DFT results

crystal  symmetry  functional  result
YAg  Pm-3m  DFT (PBE)  density 6.75 g/cm³; E_compound − E_competing phases -62 meV/atom; cohesive energy 3.71 eV atom⁻¹; density of states at the Fermi energy 0.60 per eV per atom
cubic AuPdCa2  Fm-3m  r2SCAN meta-GGA  density 7.06 g/cm³; E_compound − E_competing phases 37 meV/atom; cohesive energy 3.67 eV atom⁻¹; density of states at the Fermi energy 0.51 per eV per atom
orthorhombic AlErB4  Cmmm  r2SCAN meta-GGA  density 6.59 g/cm³; E_compound − E_competing phases -8 meV/atom; density of states at the Fermi energy 0.11 per eV per atom
orthorhombic IrOsPaBa  Pmmn  r2SCAN meta-GGA  density 11.99 g/cm³; cohesive energy 6.23 eV atom⁻¹; density of states at the Fermi energy 0.597 per eV per atom
tetragonal Cr2BiLiO8  I-4  r²SCAN+rVV10  density 5.25 g/cm³; E_compound − E_competing phases 11 meV/atom; cohesive energy 4.69 eV atom⁻¹
monoclinic Y2Ca3O6  C2/m  r2SCAN meta-GGA  density 3.98 g/cm³; E_compound − E_competing phases 92 meV/atom; cohesive energy 6.29 eV atom⁻¹
orthorhombic ZrCuKSe3  Cmcm  r²SCAN+rVV10  density 5.03 g/cm³; E_compound − E_competing phases -56 meV/atom; cohesive energy 4.51 eV atom⁻¹
Gd2CBr2  P-3m1  r²SCAN+rVV10  density 6.62 g/cm³; E_compound − E_competing phases 11 meV/atom; cohesive energy 5.31 eV atom⁻¹